We ran DFT (r2SCAN) on an isolated 0.39 nm thick (0001) slab of Al<sub>3</sub>Ir (P6<sub>3</sub>/mmc) (3-atomic-layer slab, both surfaces Al-terminated and cut 1.32 Å above the next Al/Ir layer, T = 300 K, transport along [11-20], projected onto atomic spheres) (remark: magnetic here, unlike the bulk, perhaps spuriously; another spin state competes) and found that its share of the ballistic conductance (layer 1 from the top, Al) is 16.4 % and its share of the ballistic conductance (layer 2 from the top, Al/Ir) is 67.3 %.
When an isolated 1.19 nm thick (101) slab of moly disilicide (I4/mmm) (12 atomic planes, both surfaces ending in Si 0.99 Å above the adjacent Mo plane as cut, ordered O overlayer adsorbed on the upper surface at 7.4 atoms nm⁻², current in the [010] direction at 300 K, from atomic-sphere projections) is calculated with DFT (r2SCAN), the share of the ballistic conductance (layer 6 from the top, Si) is 0.9 %, the share of the ballistic conductance (layer 7 from the top, Si) is 0.6 %, the share of the ballistic conductance (layer 8 from the top, Mo) is 15.8 %, the share of the ballistic conductance (layer 9 from the top, Si) is 0.9 %, the share of the ballistic conductance (layer 10 from the top, Si) is 0.8 % and the share of the ballistic conductance (layer 11 from the top, Mo) is 22.6 %.